Relaxed structures from a DFT study of one N2 molecule in amorphous TiSi2O6

They can include metastable forms, forms that only their symmetry keeps from distorting, and reference structures, such as a clean host or a free molecule. Many lattices were held, and may come from another functional. Learned potentials proposed many of the starting structures, and made any amorphous part.

A cell of the film with one added N2 (2 N, 72 O, 24 Si and 12 Ti atoms), relaxed in r2SCAN+rVV10:
110
Lattice="11.8276 0.0643 -0.23 0.0642 11.7037 0.0183 -0.2289 0.0183 12.0015" pbc="T T T"
Ti 2.214 4.935 -0.028
Si 2.814 9.778 0.103
O 10.62 4.55 0.181
O 2.504 11.348 0.282
O 6.631 0.247 0.364
O 6.849 8.262 0.393
Ti 5.346 4.053 0.605
O 9.186 0.469 0.89
O 4.072 7.035 1.131
O 6.35 5.398 1.333
N 10.26 7.839 1.263
N 10.65 8.87 1.409
O 2.304 1.981 1.489
Si 7.727 0.099 1.566
Si 2.017 0.401 1.636
O 2.552 9.069 1.569
O 0.422 0.194 1.848
O 2.225 4.589 1.756
Ti 10.71 1.162 1.86
O 4.528 3.276 2.005
Ti 10.353 4.589 1.983
Ti 6.91 8.751 2.116
O 7.818 10.316 2.21
O 10.803 2.897 2.333
Si 2.926 3.231 2.312
Si 3.702 8.153 2.266
O 5.127 8.976 2.436
O 8.636 4.865 2.474
O 7.386 1.158 2.743
Si 7.238 5.656 2.684
O 7.531 7.247 2.898
O 2.973 11.528 2.87
O 11.418 5.648 3.01
O 10.097 0.534 3.459
O 3.306 7.63 3.738
O 5.278 0.172 3.945
O 2.693 3.055 3.887
O 6.419 5.164 3.992
Si 6.566 1.139 4.138
Si 3.81 11.433 4.247
O 0.668 1.457 4.491
O 6.207 2.647 4.532
O 10.786 8.155 4.478
Ti 11.099 6.354 4.64
Ti 11.23 0.363 4.838
O 0.402 10.441 4.752
O 3.687 9.965 4.893
Si 2.099 2.025 4.974
Si 3.804 8.366 5.112
Si 6.281 4.106 5.201
O 3.122 0.805 5.262
O 9.635 5.521 5.265
Si 11.337 9.41 5.328
O 7.446 0.569 5.379
O 5.357 8.015 5.454
O 10.186 10.445 5.887
O 4.899 4.268 6.045
O 0.555 6.111 6.143
O 7.518 4.311 6.247
O 1.873 2.797 6.34
O 2.923 7.822 6.345
O 6.379 10.185 6.426
O 10.937 1.054 6.641
Si 9.022 4.825 6.598
Si 6.189 8.628 6.703
O 0.356 8.758 6.809
Si 6.998 11.62 6.791
O 7.603 7.857 6.89
O 9.946 3.574 7.032
Ti 1.386 7.364 7.174
O 5.755 0.796 7.444
Si 4.606 4.386 7.639
Ti 10.086 11.395 7.557
O 9.081 5.933 7.799
O 8.281 11.456 7.759
Si 2.267 2.792 7.892
O 5.029 5.858 8.038
O 3.039 4.223 8.064
O 5.373 8.429 8.107
Ti 10.892 2.577 8.218
O 3.345 1.63 8.295
Si 8.268 7.248 8.259
O 5.422 3.213 8.427
O 10.954 10.15 8.529
Si 4.956 1.651 8.554
O 0.868 2.64 8.665
Si 5.524 7.054 8.96
O 1.349 7.302 9.001
O 9.078 8.411 9.007
O 10.243 0.989 9.104
O 7.09 6.817 9.289
O 10.464 3.559 9.691
Si 10.222 9.309 9.713
O 5.298 1.071 10.029
O 4.686 7.08 10.322
O 11.204 8.23 10.399
O 7.893 1.294 10.487
Si 0.948 7.776 10.501
O 9.678 10.491 10.717
Ti 9.522 0.635 10.805
O 1.706 9.144 10.931
Si 6.408 1.371 11.165
Si 11.059 3.458 11.194
O 0.834 3.693 11.381
O 3.717 4.534 11.546
O 1.32 6.578 11.523
O 10.681 1.917 11.713
O 4.139 9.514 11.71
O 6.165 2.843 11.791
Ti 4.921 7.904 11.892

A cell of the film with one added N2 (2 N, 72 O, 24 Si and 12 Ti atoms), relaxed in r2SCAN+rVV10:
110
Lattice="11.4199 -0.3749 0.1033 -0.3568 11.3142 0.1828 0.1033 0.1897 11.7594" pbc="T T T"
O 1.389 9.599 0.261
O 0.355 4.232 0.424
O 3.018 7.482 0.446
O 7.391 3.623 0.624
O 4.409 0.854 0.779
O 10.222 7.274 0.787
Si 2.785 9.03 0.83
O 9.422 9.749 0.755
O 6.245 10.869 0.812
O 8.96 1.255 1.024
Si 3.545 2.172 1.006
O 4.434 3.364 1.672
O 5.142 5.991 1.717
O 7.826 6.716 1.815
O 2.327 1.76 1.994
Si 0.611 4.688 1.954
Ti 9.145 10.967 2.003
O 2.152 5.241 2.091
Ti 7.422 2.83 2.215
Ti 9.656 6.682 2.432
O 2.787 9.198 2.429
Si 6.269 11.069 2.439
O 10.876 5.323 2.548
O 6.53 1.324 2.636
Ti 3.768 4.698 2.758
O 10.877 -0.041 2.937
O 0.532 3.368 2.912
Ti 6.658 6.21 3.025
O 7.709 10.51 2.959
O 5.085 10.254 3.105
O 8.957 2.954 3.21
Si 1.826 2.497 3.354
O 6.801 4.194 3.389
O 10.189 8.004 3.56
Si 3.63 9.833 3.653
O 3.007 3.455 3.898
O 8.561 5.892 4.037
O 6.361 7.675 4.072
O 4.643 5.541 4.186
O 2.821 11.064 4.272
Ti 8.413 4.164 4.432
Ti 11.399 -0.064 4.632
O 1.417 1.481 4.572
O 3.978 8.698 4.765
Si 10.646 8.119 5.11
N 10.669 3.997 5.244
O -0.053 9.944 5.206
Si 5.436 8.183 5.31
O 0.342 7.374 5.382
N 0.183 4.017 5.628
Si 4.2 5.693 5.75
O 10.166 0.543 5.796
Ti 3.197 0.606 5.759
O 2.608 6.01 5.796
O 4.919 0.177 6.061
O 8.147 3.586 6.139
O 9.342 8.075 6.101
O 6.147 9.36 6.183
O 5.086 6.938 6.298
Si 1.46 6.915 6.475
O 3.072 2.25 6.59
O 4.599 4.401 6.607
O 2.07 10.794 7.109
O 2.127 8.167 7.219
Si 5.372 10.415 7.162
Si 9.983 0.431 7.407
Si 4.078 3.138 7.467
O 0.69 5.979 7.544
Si 8.657 3.297 7.639
O 8.986 1.683 7.812
Ti 8.984 8.383 7.849
O 5.329 2.201 7.906
Si 2.619 9.51 7.949
O 9.842 4.342 8.005
O 4.24 9.6 8.021
O 9.213 10.231 8.017
O 11.391 0.823 8.139
O 6.442 11.21 8.086
Si 10.767 5.584 8.533
O 10.067 7.046 8.496
O 7.396 7.791 8.53
O 7.462 3.427 8.7
O 3.408 3.71 8.839
Ti 6.535 1.389 8.933
O 1.995 9.508 9.437
Si 0.21 1.47 9.614
O 0.575 3.018 9.93
O 5.422 0.545 10.097
O 11.203 5.225 10.051
Si 7.312 7.323 10.108
O 1.3 0.429 10.174
Si 3.946 3.899 10.345
O 7.606 5.725 10.273
O 5.543 3.562 10.447
O 10.212 0.792 10.486
O 7.692 1.788 10.518
O 10.929 9.097 10.474
Si 0.986 10.126 10.525
Ti 7.29 3.963 10.555
Si 11.232 3.833 10.846
O 5.877 7.579 10.828
O 8.479 8.237 10.772
O 3.838 5.428 10.856
O 9.665 3.32 10.959
Si 9.141 1.77 11.189
O 3.124 2.909 11.33
Si 9.816 8.64 11.574
Ti 4.599 6.737 11.825
O 4.106 9.951 11.822
Si 4.944 11.316 11.779

A cell of the film with one added N2 (2 N, 72 O, 24 Si and 12 Ti atoms), relaxed in r2SCAN+rVV10:
110
Lattice="11.4199 -0.3749 0.1033 -0.3568 11.3142 0.1828 0.1033 0.1897 11.7594" pbc="T T T"
O 1.323 9.517 0.273
O 3.013 7.459 0.423
O 7.383 3.692 0.539
O 0.314 4.155 0.551
O 6.145 10.84 0.732
O 4.269 0.798 0.794
O 10.185 7.297 0.806
Si 2.758 9.005 0.795
O 9.409 9.782 0.774
O 8.921 1.311 1.01
Si 3.48 2.177 0.986
O 4.409 3.357 1.615
O 5.123 5.987 1.673
O 7.785 6.753 1.803
O 2.232 1.872 1.98
Ti 9.135 11.027 1.995
Ti 7.395 2.871 2.098
Si 0.587 4.7 2.055
O 2.143 5.233 2.12
Si 6.222 11.092 2.343
O 6.472 1.367 2.438
Ti 9.613 6.687 2.441
O 2.827 9.196 2.389
O 10.864 5.373 2.576
Ti 3.777 4.691 2.729
O 7.666 10.573 2.89
O 10.838 0.007 2.962
Ti 6.616 6.233 3.002
O 8.915 3.049 3.146
O 0.515 3.461 3.12
O 5.09 10.297 3.114
O 6.685 4.181 3.307
Si 1.825 2.548 3.414
O 10.129 7.984 3.597
Si 3.638 9.832 3.634
O 3.071 3.449 3.906
O 8.476 5.841 4.005
O 4.638 5.585 4.143
O 6.36 7.69 4.075
O 2.814 11.047 4.263
Ti 8.242 4.13 4.399
Ti 11.446 -0.081 4.632
O 1.455 1.473 4.59
O 3.98 8.693 4.743
N 7.192 1.705 5.035
Si 10.657 8.096 5.123
O -0.01 9.911 5.158
N 7.528 0.685 5.32
Si 5.424 8.172 5.316
O 0.33 7.33 5.386
Si 4.191 5.681 5.708
Ti 3.178 0.562 5.766
O 2.601 5.975 5.765
O 10.278 0.507 5.852
O 4.879 0.107 6.116
O 8.546 3.708 6.145
O 9.387 8.083 6.158
O 6.111 9.319 6.239
O 5.066 6.918 6.287
O 4.621 4.373 6.527
Si 1.461 6.874 6.464
O 3.098 2.216 6.57
O 2.03 10.764 7.119
O 2.128 8.142 7.188
Si 5.336 10.357 7.228
Si 4.113 3.121 7.413
Si 10.066 0.413 7.458
O 0.753 5.949 7.577
Si 8.823 3.291 7.665
O 9.038 1.653 7.819
O 5.397 2.215 7.823
Ti 9.064 8.367 7.91
Si 2.575 9.476 7.958
O 4.194 9.563 8.087
O 9.285 10.219 8.069
O 11.454 0.833 8.205
O 10.008 4.246 8.194
O 6.4 11.16 8.163
O 7.434 7.831 8.524
O 7.537 3.454 8.624
Si 10.874 5.555 8.624
O 10.113 6.991 8.555
O 3.438 3.69 8.782
Ti 6.528 1.394 8.929
O 1.912 9.462 9.428
Si 0.25 1.474 9.683
O 0.626 3.011 10.024
O -0.076 5.616 10.048
O 5.339 0.655 10.09
Si 7.294 7.36 10.094
O 1.312 0.405 10.247
O 7.59 5.761 10.226
Si 3.961 3.881 10.293
O 5.566 3.564 10.355
O 10.231 0.811 10.524
O 7.71 1.811 10.475
Ti 7.305 3.996 10.458
O 10.868 9.112 10.478
Si 0.943 10.095 10.542
O 3.841 5.408 10.807
O 5.845 7.598 10.786
O 8.434 8.267 10.805
Si 11.275 3.833 10.925
O 9.69 3.35 10.954
Si 9.147 1.809 11.174
O 3.139 2.89 11.274
Si 9.774 8.663 11.6
O 4.006 9.958 11.704
Si 4.833 11.331 11.733
Ti 4.589 6.721 11.781

A cell of the film with one added N2 (2 N, 72 O, 24 Si and 12 Ti atoms), relaxed in r2SCAN+rVV10:
110
Lattice="11.4199 -0.3749 0.1033 -0.3568 11.3142 0.1828 0.1033 0.1897 11.7594" pbc="T T T"
O 0.295 4.015 0.502
O 6.265 10.804 0.48
O 4.39 0.772 0.649
O 7.307 3.607 0.68
O 3.153 7.589 0.666
Si 2.83 9.171 0.698
O 9.763 9.739 0.713
O 10.205 7.185 0.778
O 9.163 1.114 0.927
Si 3.61 2.125 0.959
O 4.637 3.168 1.726
O 5.126 5.852 1.692
O 7.778 6.804 1.768
O 2.324 1.807 1.895
Si 0.57 4.527 2.011
O 2.161 5.009 2.047
Ti 9.348 10.919 1.956
Si 6.396 10.929 2.105
Ti 6.717 2.912 2.179
O 2.809 9.714 2.214
O 6.516 1.147 2.361
Ti 9.599 6.56 2.401
O 10.83 5.189 2.534
N 1.2 7.711 2.695
O 7.809 10.367 2.659
Ti 3.782 4.622 2.795
O 5.277 10.021 2.774
O 10.967 -0.114 3.041
Ti 6.618 6.266 2.969
O 0.529 3.28 3.068
O 8.353 2.899 3.185
Si 1.865 2.395 3.347
Si 3.81 10.093 3.429
O 6.286 4.274 3.539
N 1.794 7.389 3.578
O 10.042 7.806 3.645
O 3.709 0.186 3.847
O 3.094 3.311 3.887
O 8.38 5.713 3.868
O 4.234 5.743 4.143
O 6.258 7.655 4.065
Ti 7.949 4.059 4.417
O 1.532 1.322 4.539
Ti 0.047 0.179 4.62
O 3.953 8.966 4.606
Si 10.47 7.979 5.2
Si 5.309 8.284 5.23
O -0.128 9.758 5.223
Ti 3.372 0.751 5.617
O 0.047 7.177 5.617
O 10.172 0.459 5.785
Si 4.003 5.784 5.751
O 2.41 5.868 5.971
O 5.043 0.288 6.086
O 8.305 3.609 6.146
O 6.119 9.378 6.13
O 4.812 7.102 6.229
O 9.147 8.051 6.158
O 4.647 4.521 6.515
O 3.213 2.315 6.562
Si 1.332 6.894 6.583
O 2.12 10.847 6.789
O 2.087 8.253 6.972
Si 5.399 10.441 7.141
Si 9.981 0.4 7.397
Si 4.217 3.236 7.41
Si 8.792 3.306 7.639
Si 2.582 9.586 7.715
O 8.966 1.652 7.795
O 5.544 2.373 7.776
O 0.78 6.146 7.892
Ti 8.918 8.367 7.923
O 4.194 9.65 7.918
O 10.04 4.268 8.01
O 9.225 10.211 8.048
O 11.417 0.835 8.058
O 6.484 11.172 8.103
O 9.935 6.97 8.547
O 7.331 7.828 8.635
O 7.632 3.505 8.737
Si 10.763 5.582 8.672
Ti 6.641 1.44 8.838
O 3.531 3.753 8.796
O 1.889 9.611 9.167
Si 0.171 1.463 9.546
O 5.357 0.735 9.921
O 0.526 3 9.932
O 1.21 0.399 10.151
O 11.101 5.214 10.219
Si 7.335 7.355 10.212
O 10.118 0.771 10.282
Si 4.005 4 10.314
O 5.617 3.78 10.425
O 7.724 5.776 10.375
O 10.933 8.951 10.352
Si 0.944 10.087 10.367
O 7.641 1.789 10.529
Ti 7.385 4.011 10.578
O 3.748 5.515 10.822
Si 11.175 3.769 10.909
O 5.897 7.559 10.932
O 8.468 8.321 10.855
O 9.597 3.277 10.968
Si 9.118 1.699 11.137
O 3.241 2.986 11.323
Si 5.288 0.023 11.355
O 4.059 9.991 11.477
Si 9.894 8.587 11.56
O 1.498 9.677 11.818
Ti 4.584 6.731 11.865

A cell of the film with one added N2 (2 N, 72 O, 24 Si and 12 Ti atoms), relaxed in r2SCAN+rVV10:
110
Lattice="11.4199 -0.3749 0.1033 -0.3568 11.3142 0.1828 0.1033 0.1897 11.7594" pbc="T T T"
Ti 4.53 6.497 0.219
O 1.361 9.452 0.241
O 0.291 4.227 0.565
O 3.055 7.435 0.599
O 7.328 3.643 0.651
O 10.161 7.292 0.834
O 9.389 9.771 0.825
Si 2.766 8.995 0.872
O 6.169 10.9 0.86
O 4.259 0.742 0.971
O 8.901 1.28 1.102
Si 3.458 2.119 1.136
O 4.379 3.302 1.778
O 5.141 5.943 1.858
O 7.756 6.726 1.889
O 2.17 1.849 2.081
Si 0.559 4.728 2.089
Ti 9.12 10.988 2.08
Ti 7.403 2.837 2.23
O 2.125 5.221 2.207
Ti 9.582 6.713 2.472
O 2.735 9.281 2.455
Si 6.23 11.088 2.486
O 10.841 5.403 2.629
O 6.512 1.343 2.686
Ti 3.746 4.665 2.858
O 10.826 -0.014 3.044
O 7.67 10.52 2.998
O 0.446 3.477 3.138
Ti 6.626 6.233 3.149
O 8.949 3.038 3.213
O 5.061 10.271 3.171
Si 1.736 2.562 3.483
O 6.735 4.157 3.458
O 10.041 8.054 3.603
Si 3.575 9.912 3.685
O 2.985 3.44 4.015
O 8.479 5.891 4.117
O 6.297 7.74 4.118
O 4.63 5.534 4.281
O 2.799 11.175 4.28
Ti 8.318 4.152 4.463
Ti 11.404 -0.102 4.725
O 1.364 1.521 4.685
O 3.898 8.772 4.803
Si 10.555 8.105 5.139
O -0.055 9.882 5.219
Si 5.365 8.275 5.344
O 0.195 7.288 5.352
Ti 3.154 0.761 5.763
Si 4.153 5.77 5.822
O 2.565 6.1 5.811
O 10.196 0.445 5.924
O 4.868 0.305 6.093
O 8.33 3.516 6.162
O 9.29 8.099 6.178
O 6.067 9.462 6.214
O 5.037 7.029 6.33
Si 1.355 6.954 6.444
O 3.002 2.363 6.681
O 4.525 4.517 6.749
O 1.908 8.325 7.081
O 1.963 10.94 7.051
Si 5.27 10.505 7.189
Si 10.014 0.375 7.537
Si 4.012 3.228 7.573
O 0.686 6.017 7.578
Si 8.738 3.24 7.693
O 9.038 1.638 7.91
Ti 8.961 8.353 7.94
Si 2.463 9.619 7.858
O 6.66 -0.054 8.009
O 5.267 2.276 7.965
O 4.086 9.672 7.96
O 9.918 4.275 8.087
O 9.199 10.191 8.152
O 11.417 0.756 8.287
Si 10.787 5.557 8.599
O 10.026 6.993 8.568
O 7.352 7.785 8.594
O 7.499 3.42 8.709
N 3.732 6.801 8.895
Ti 6.421 1.448 9.037
O 3.37 3.759 8.979
N 2.738 6.92 9.381
O 1.854 9.607 9.35
Si 0.205 1.46 9.756
O 0.565 3.009 10.069
O 11.234 5.211 10.125
O 5.295 0.648 10.224
Si 7.281 7.317 10.17
O 7.602 5.72 10.311
O 1.277 0.43 10.368
O 5.571 3.478 10.431
Si 3.97 3.813 10.474
O 10.859 9.121 10.517
O 10.192 0.795 10.601
O 7.674 1.788 10.564
Ti 7.309 3.957 10.566
Si 0.932 10.116 10.557
O 8.428 8.255 10.832
O 5.862 7.535 10.926
O 9.634 3.333 11.031
Si 11.216 3.838 10.957
O 3.914 5.268 11.168
Si 9.107 1.778 11.262
O 3.141 2.783 11.402
Si 9.763 8.667 11.63
O 4.061 9.922 11.823
Si 4.84 11.324 11.871

A cell of the film with one added N2 (2 N, 72 O, 24 Si and 12 Ti atoms), relaxed in r2SCAN+rVV10:
110
Lattice="11.795 0.0352 -0.0403 0.0325 11.7829 0.3446 -0.0397 0.3433 11.582" pbc="T T T"
O 5.923 0.815 0.173
Si 5.575 5.551 0.361
Si 4.366 0.477 0.531
O 3.555 1.855 0.473
N 8.822 8.492 0.678
Si 7.371 0.379 0.775
O 10.914 1.562 0.823
Si 9.535 2.372 0.838
Si 0.114 0.231 0.947
O 4.602 4.475 1.047
O 1.704 4.181 1.061
O 3 7.284 1.143
O 0.422 7.867 1.084
O 9.631 3.854 1.447
O 8.258 1.583 1.461
Ti 3.29 3.313 1.503
O 6.096 6.565 1.526
O 1.386 0.538 1.914
O 11.068 10.846 1.918
O 10.817 6.07 2.24
O 7.062 11.102 2.3
O 4.466 11.633 2.406
Si 11.727 7.372 2.508
Si 9.683 4.992 2.605
O 8.265 5.724 2.724
O 2.674 9.571 2.765
Ti 2.852 7.817 2.89
Si 6.758 6.238 2.971
O 3.408 2.723 3.154
O 10.893 8.549 3.232
Si 5.784 11.259 3.317
O 1.287 7.042 3.399
Si 11.07 10.151 3.393
Ti 2.176 11.198 3.494
O 5.855 5.115 3.706
O 6.817 7.558 3.925
O 6.013 0.686 4.011
O 10.06 4.262 3.995
O 4.227 7.555 4.033
O 5.548 9.879 4.081
O 0.633 10.548 4.215
O 9.816 10.658 4.25
O 3.074 0.26 4.403
O 7.118 3.037 4.554
Si 5.536 8.339 4.558
O 8.505 0.849 4.926
Ti 3.337 2.034 4.91
Si 7.035 1.484 5.006
Si 5.962 4.116 4.97
O 1.662 2.581 5.281
O 4.63 3.33 5.391
Si 10.37 4.83 5.466
O 11.248 6.231 5.451
Si 9.349 11.294 5.641
O 9.078 5.498 6.216
O 5.545 8.31 6.174
O 6.422 4.979 6.278
O 11.074 3.698 6.358
O 8.383 10.207 6.356
O 6.481 1.423 6.51
O 10.587 11.683 6.601
O 3.701 1.295 6.784
Ti 0.867 2.913 6.837
Ti 10.353 7.093 6.792
O 4.308 10.445 7.143
O 8.454 7.69 7.226
O 11.025 8.717 7.266
Ti 7.516 5.852 7.377
Si 5.204 9.162 7.519
Si 11.034 0.344 7.736
O 0.431 1.38 7.705
Si 8.148 9.27 7.655
O 2.005 3.964 7.756
Ti 5.499 1.924 7.972
Si 3.797 11.719 8.009
O 10.869 6.186 8.249
O 6.649 9.528 8.164
O 9.762 1.001 8.514
O 3.746 5.824 8.467
O 6.312 6.584 8.534
O 4.489 3.314 8.62
O 4.386 8.315 8.626
O 4.967 0.373 8.706
Si 3.237 4.315 8.742
O 8.177 4.716 8.661
Si 10.797 9.357 8.767
O 9.185 9.662 8.837
O 11.555 10.789 8.89
O 2.493 11.37 8.893
O 7.045 2.1 9.057
Si 4.823 6.833 9.114
Ti 8.522 1.484 9.705
O 11.238 8.309 9.898
Ti 11.093 6.446 10.004
O 2.627 4.297 10.256
Ti 8.343 4.805 10.419
O 11.738 4.73 10.491
Ti 2.087 11.043 10.626
O 9.429 6.195 10.695
O 4.838 6.709 10.729
O 9.069 3.007 10.822
O 1.981 9.254 10.835
O 1.371 6.614 10.857
Si 1.426 4.943 11.11
O 6.827 5.096 11.312
O 0.686 11.945 11.415
O 8.269 12.08 11.411
O 3.575 11.53 11.533
N 7.884 8.906 11.608
Si 1.705 7.967 11.752

A cell of the film with one added N2 (2 N, 72 O, 24 Si and 12 Ti atoms), relaxed in r2SCAN+rVV10:
110
Lattice="11.795 0.0352 -0.0403 0.0325 11.7829 0.3446 -0.0397 0.3433 11.582" pbc="T T T"
O 5.938 0.82 0.184
Si 5.576 5.535 0.366
Si 4.382 0.474 0.533
O 3.567 1.851 0.471
Si 7.386 0.392 0.792
O 10.929 1.573 0.821
Si 9.55 2.383 0.84
Si 0.126 0.24 0.944
O 1.702 4.173 1.061
O 4.598 4.47 1.057
O 3.002 7.275 1.142
O 0.427 7.861 1.083
O 9.646 3.864 1.447
O 8.271 1.602 1.469
Ti 3.287 3.303 1.505
O 6.105 6.551 1.526
O 1.395 0.545 1.916
O 11.078 10.855 1.91
O 10.826 6.072 2.253
O 7.082 11.132 2.332
O 4.477 11.636 2.412
Si 11.733 7.377 2.511
Si 9.693 4.991 2.613
O 8.273 5.72 2.739
O 2.691 9.577 2.745
Ti 2.858 7.825 2.884
Si 6.766 6.236 2.975
O 3.408 2.71 3.155
O 10.876 8.557 3.206
Si 5.79 11.271 3.333
O 1.288 7.066 3.41
Si 11.077 10.157 3.383
Ti 2.187 11.197 3.488
O 5.859 5.12 3.715
O 6.823 7.563 3.919
O 5.998 0.696 4.036
O 10.069 4.253 4
O 4.234 7.563 4.022
O 5.559 9.886 4.09
O 0.647 10.531 4.202
O 9.832 10.675 4.244
O 3.078 0.25 4.407
O 7.123 3.042 4.561
Si 5.542 8.342 4.555
O 8.503 0.847 4.925
Ti 3.346 2.026 4.913
Si 7.037 1.491 5.018
Si 5.963 4.118 4.976
O 1.668 2.568 5.285
O 4.629 3.332 5.389
Si 10.375 4.819 5.473
O 11.254 6.22 5.456
Si 9.356 11.298 5.637
O 9.081 5.488 6.218
O 5.544 8.298 6.171
O 6.42 4.978 6.288
O 8.396 10.199 6.343
O 11.075 3.686 6.365
O 6.498 1.436 6.527
O 10.59 11.688 6.602
O 3.717 1.288 6.787
Ti 0.872 2.906 6.839
Ti 10.358 7.087 6.795
O 4.308 10.434 7.142
O 8.458 7.685 7.22
O 11.029 8.711 7.266
Ti 7.523 5.846 7.382
Si 5.208 9.154 7.514
Si 8.157 9.266 7.642
Si 11.038 0.343 7.739
O 0.44 1.375 7.711
O 2.012 3.959 7.753
Ti 5.509 1.916 7.989
Si 3.807 11.711 8.011
O 6.657 9.53 8.146
O 10.865 6.183 8.256
O 9.767 1 8.519
O 3.756 5.815 8.466
O 6.324 6.581 8.544
O 4.491 3.303 8.63
O 4.4 8.309 8.632
O 4.979 0.356 8.708
Si 3.24 4.308 8.744
O 8.182 4.709 8.665
Si 10.801 9.353 8.766
O 9.188 9.661 8.829
O 11.559 10.785 8.889
O 2.502 11.367 8.895
O 7.049 2.094 9.079
Si 4.831 6.823 9.117
Ti 8.535 1.488 9.716
O 11.245 8.308 9.898
Ti 11.089 6.447 10.011
O 2.624 4.293 10.255
Ti 8.343 4.809 10.423
O 11.734 4.731 10.494
Ti 2.1 11.042 10.63
O 9.425 6.201 10.702
O 4.84 6.695 10.733
O 9.081 3.017 10.824
O 1.989 9.252 10.836
O 1.374 6.61 10.855
Si 1.424 4.939 11.11
N 7.221 8.833 11.139
O 6.822 5.074 11.316
N 6.507 9.64 11.412
O 0.702 11.953 11.414
O 8.289 12.092 11.43
O 3.587 11.529 11.536
Si 1.71 7.963 11.749

A cell of the film with one added N2 (2 N, 72 O, 24 Si and 12 Ti atoms), relaxed in r2SCAN+rVV10:
110
Lattice="11.795 0.0352 -0.0403 0.0325 11.7829 0.3446 -0.0397 0.3433 11.582" pbc="T T T"
O 5.901 0.891 0.164
Si 5.562 5.628 0.355
Si 4.344 0.556 0.521
O 3.536 1.937 0.462
Si 7.349 0.451 0.763
O 10.896 1.637 0.806
Si 9.515 2.443 0.822
Si 0.089 0.3 0.934
O 1.678 4.258 1.044
O 4.58 4.564 1.046
O 2.981 7.359 1.127
O 0.403 7.933 1.062
O 8.239 1.654 1.448
O 9.607 3.925 1.431
Ti 3.266 3.395 1.489
O 6.103 6.644 1.51
O 1.361 0.603 1.903
O 11.035 10.921 1.903
O 10.808 6.131 2.218
O 7.037 11.179 2.292
O 4.44 11.708 2.394
Si 11.713 7.436 2.486
Si 9.671 5.058 2.592
O 8.26 5.8 2.724
O 2.656 9.645 2.745
Ti 2.835 7.893 2.873
Si 6.754 6.319 2.961
O 3.372 2.796 3.137
O 10.861 8.614 3.191
Si 5.758 11.335 3.306
O 1.269 7.109 3.38
Si 11.039 10.215 3.373
Ti 2.147 11.262 3.485
O 5.85 5.196 3.695
O 6.817 7.639 3.919
O 5.978 0.765 4
O 10.049 4.325 3.982
O 4.242 7.61 3.968
O 5.526 9.955 4.073
O 0.601 10.606 4.196
O 9.786 10.708 4.24
O 3.042 0.331 4.392
O 7.101 3.11 4.541
Si 5.522 8.411 4.535
O 8.475 0.91 4.898
Ti 3.312 2.106 4.892
Si 7.01 1.556 4.991
Si 5.943 4.189 4.953
O 1.638 2.654 5.27
O 4.607 3.403 5.362
O 11.209 6.311 5.433
Si 10.344 4.901 5.453
Si 9.322 11.36 5.625
N 2.189 8.407 6.03
O 9.045 5.562 6.199
O 5.498 8.373 6.152
O 6.39 5.043 6.273
O 11.05 3.776 6.351
O 8.358 10.281 6.355
O 6.463 1.497 6.497
O 10.562 11.763 6.576
O 3.683 1.366 6.768
Ti 0.843 2.988 6.825
Ti 10.306 7.166 6.776
N 1.846 7.776 6.879
O 4.278 10.514 7.129
O 8.412 7.757 7.208
O 10.948 8.803 7.244
Ti 7.488 5.914 7.369
Si 5.172 9.228 7.499
Si 8.117 9.338 7.646
Si 11.004 0.42 7.715
O 0.405 1.453 7.69
O 1.984 4.041 7.739
Ti 5.477 1.991 7.959
Si 3.772 11.791 7.994
O 6.615 9.595 8.144
O 10.825 6.265 8.234
O 9.73 1.075 8.491
O 3.736 5.887 8.462
O 6.293 6.656 8.528
O 4.461 3.375 8.607
O 4.36 8.382 8.613
O 4.944 0.439 8.69
Si 3.214 4.382 8.73
O 8.154 4.786 8.656
Si 10.753 9.432 8.755
O 9.139 9.722 8.845
O 11.517 10.861 8.867
O 2.466 11.442 8.876
O 7.019 2.171 9.046
Si 4.805 6.903 9.108
Ti 8.498 1.557 9.691
O 11.226 8.385 9.873
Ti 11.069 6.526 9.986
O 2.6 4.363 10.242
Ti 8.325 4.882 10.414
O 11.712 4.809 10.472
Ti 2.068 11.118 10.613
O 9.405 6.28 10.684
O 4.825 6.787 10.724
O 9.048 3.08 10.807
O 1.357 6.687 10.834
O 1.967 9.327 10.817
O 8.209 0.369 11.051
Si 1.401 5.017 11.092
O 6.803 5.16 11.302
O 0.662 12.012 11.402
O 3.553 11.612 11.518
Si 1.689 8.039 11.731
